Simulation summary

| Compound | Method | Li-O distance to the leaving ligand in the reactant [Å] | Total Wiberg-Mayer bond order to the leaving ligand | Relaxed force constant of the bond that breaks [N/m] | Bader charge on the leaving ligand in the reactant [e] | Electronic dissociation energy to unrelaxed fragments [kJ/mol] |
|---|---|---|---|---|---|---|
| gas-phase reaction Li(OiPr) → Li + OiPr | PBE0-D3(BJ) | 1.584 | 0.26 | 258 | -0.91 | 365 |